{"formula": "AlN", "sg": "P6_3mc, #186", "case": "ordered alloy formed by replacing 1 out of every 6 Al atoms with Y, wurtzite, charge-neutral Al5YN6 supercell, space group P31m, (10-10)[-12-10] shear, other stress components relaxed", "xc": "DFT-r2SCAN", "energy increase ΔE relative to the unsheared crystal at 21% shear strain [meV atom⁻¹]": 130.3, "energy increase ΔE relative to the unsheared crystal at 24.5% shear strain [meV atom⁻¹]": 168.9, "energy increase ΔE relative to the unsheared crystal at 28% shear strain [meV atom⁻¹]": 208.6, "energy increase ΔE relative to the unsheared crystal at 31.5% shear strain [meV atom⁻¹]": 247.8}
{"formula": "reaction Ti(O)H2(g) + e⁻ → TiH2⁻(g) + O(g)", "xc": "PBE0-D3(BJ)//ωB97X-D3(BJ)", "remark": "not checked against measurements; a ground state's spin is unsure", "Eth (thermochemical, 0 K) [eV]": 6.06}
{"formula": "reaction AlHCl(g) + e⁻ → AlH(g) + Cl⁻(g)", "xc": "ωB97M-V//ωB97X-D3(BJ)", "remark": "not checked against measurements", "Eth (thermochemical, 0 K) [eV]": -0.06}
{"formula": "reaction AlH(iPr-amd)* → Al(iPr-amd)* + H* on Al-terminated θ-CuAl2(001)", "case": "iPr-amd: N,N'-diisopropylacetamidinate", "xc": "harmonic transition-state theory on RPBE//rev-vdW-DF2", "log10 of the rate constant of the forward reaction in s⁻¹ at 200 °C": 9.8, "log10 of the rate constant of the forward reaction in s⁻¹ at 300 °C": 10.5, "log10 of the rate constant of the forward reaction in s⁻¹ at 400 °C": 11.0, "log10 of the reverse rate constant in s⁻¹ at 300 °C, per site at unit coverages": 13.1}
{"formula": "α-cristobalite SiO2 (101) with silanol number αOH = 4.9 nm⁻² (single silanols)", "case": "surface O atom (bonded to Si, and to Sn of the adsorbate; 0.4 Å below the adsorbate-free surface's top heavy atom) beside the adsorbed product of the step O-Sn(NMe2)3* + H → O-Sn(NMe2)2* + HNMe2 (earlier: Sn(NMe2)4 binds at O-H and loses NMe2 as HNMe2), θ = 0.61 nm⁻²", "xc": "PBEsol ΔSCF on r2SCAN+rVV10 geometries", "remark": "its lab check passed, but had no case like this; the product may have lower forms", "O 1s BE (vs. E_vac of the adsorbate-free surface, one-point calibration to experiment) [eV]": 536.40, "ΔEB(O 1s) relative to the substrate line [eV]": -1.55}
{"formula": "reaction CH2C* → CH2* + C* on Mo/Si-terminated tetragonal MoSi2(110)", "xc": "rev-vdW-DF2", "remark": "not checked against measurements", "surface reaction energy ΔE, each adsorbate in its own cell [eV]": 0.48}
{"formula": "clean C54-TiSi2(001) slab", "case": "C atom (bonded to H, 2 C and Pt, and to Ti of the surface) of intact adsorbed Pt(MeCp)Me3, θ = 0.64 nm⁻²", "xc": "PBEsol ΔSCF on r2SCAN+rVV10 geometries", "remark": "its lab check passed, but had no case like this; the thin slab distorts; the surface is metastable, as it has a lower form; partly dissociated, with a bond stretched by over 18%; at best metastable, as a reacted form is lower", "Fermi-referenced C 1s XPS binding energy calibrated to a single measured peak [eV]": 284.57}
{"formula": "COH* → OH* + C* on the Ni-terminated δ-Ni2Si(100) surface (b < a < c)", "xc": "harmonic transition-state theory on rev-vdW-DF2", "remark": "this method missed its lab check on barriers", "log10 of the rate constant of the forward reaction in s⁻¹ at 200 °C": 1.5, "log10 of the rate constant of the forward reaction in s⁻¹ at 300 °C": 3.4, "log10 of the rate constant of the forward reaction in s⁻¹ at 400 °C": 4.8, "log10 of the reverse rate constant in s⁻¹ at 300 °C, per site at unit coverages": 0.3}
{"formula": "Si dangling bond with three Si back-bonds in the near-interface region of Si(001) covered by SiO2, model 3", "case": "0.8 Å into the Si from interface 2, total charge +1, reaction: Si-H + H on an anion → bare Si + H2", "xc": "HISS + transition-state theory with a kT/h prefactor", "remark": "one path at one site in one model; the H2 is bound to the site; the reactants have a lower arrangement; the same calculation in HSE06 missed its lab check", "log10(kf/s⁻¹) with zero-point energy correction at 125 °C": 9.7, "log10(kf/s⁻¹) with zero-point energy correction at 400 °C": 11.3}
{"formula": "amorphous HfO2 with 6.7 OH per nm²", "case": "(cyclopentadienyl)tris(dimethylamido)hafnium adsorbed on a full inhibitor layer of butyl(dimethylamino)dimethylsilane (bound by SiMe2(nBu)(NMe2) + H* → SiC6H15* + C2H7N; 2.5 per nm²), 1.19 nm² cell", "xc": "optB88-vdW//r2SCAN+rVV10", "remark": "not checked against measurements; one patch of a glass that a learned potential made", "non-dissociative adsorption energy (negative if bound) [eV]": -1.07}
{"formula": "hydrolytic Si–N scission mediated by aqueous H3PO4 in a Si(OH)3-NHSi(OH)3 cluster representing silicon nitride", "case": "with 3 extra explicit water molecules and 1 M etchant, via an associative route", "xc": "ωB97M-V/C-PCM//B3LYP-D4", "remark": "this method missed its lab check; ωB97M-V's Si-N barriers are far below those from measured etch rates", "Gibbs free energy barrier at 25 °C (largest rise from the reactants or any preceding minimum) [kJ mol⁻¹]": 54.0, "common logarithm of the transition-state theory (TST) rate per bond per second in 1 molar etchant at 25 °C": 3.3}
{"formula": "theta-TaN", "xc": "DFT-PBEsol", "remark": "not checked against measurements", "squared Drude plasma frequency (ħω_p)² along a [eV²]": 1.28, "square of the intraband plasma energy along the c axis [eV²]": 0.859}
{"formula": "monoclinic ZrO2(001) with a bridging hydroxyl coverage of 7.5 OH/nm²", "case": "reaction O-H* + Zr(NMe2)4 → O-Zr(NMe2)3* + HNMe2 (first ligand exchange), 1.07 nm² supercell", "xc": "r2SCAN+rVV10", "remark": "not checked against measurements; other bonds change too", "ΔE_rxn from the separated reactants to the separated products [eV]": -2.84, "reaction energy to the adsorbed product state, referenced to the separated reactants, before desorption [eV]": -2.88}
{"formula": "two-atom system of uncharged P and Rb in free space", "case": "lowest-energy state found, with respect to the isolated atoms", "xc": "scalar-relativistic Hartree-Fock", "remark": "not checked against measurements", "interaction energy at a separation of 0.5 Å [eV]": 1137.2, "interaction energy at a separation of 0.6 Å [eV]": 640.3, "interaction energy at a separation of 0.7 Å [eV]": 392.2, "interaction energy at a separation of 0.8 Å [eV]": 258.4, "interaction energy at a separation of 0.9 Å [eV]": 178.0, "interaction energy at a separation of 1 Å [eV]": 122.4}
{"formula": "gas-phase reaction PH2Ph → PH2 + Ph", "xc": "a collision-limit estimate on r2SCAN-D4//PBE0-D3(BJ)", "remark": "not checked against measurements; a structure keeps a stray imaginary mode", "log10 of an upper bound on the high-pressure rate constant in s⁻¹ at 200 °C": -16.7, "log10 of an upper bound on the high-pressure rate constant in s⁻¹ at 300 °C": -10.7, "log10 of an upper bound on the high-pressure rate constant in s⁻¹ at 400 °C": -6.4}
{"formula": "clean α-Al2O3(0001)", "case": "surface Al atom (bonded to 6 O; 0.7 Å below the adsorbate-free surface's top heavy atom) beside reacted Cl2 (split into Cl (on O) and Cl (on Al)), θ = 0.73 nm⁻²", "xc": "r2SCAN ΔSCF on r2SCAN+rVV10 geometries", "remark": "its lab check passed, but had no case like this; other products may be lower", "ΔEB(Al 2p3/2) relative to the substrate line [eV]": 0.06, "initial-state Al 2p3/2 chemical shift referenced to the substrate signal [eV]": -0.08, "final-state (screening) contribution to the Al 2p3/2 binding energy shift from the substrate line [eV]": 0.14}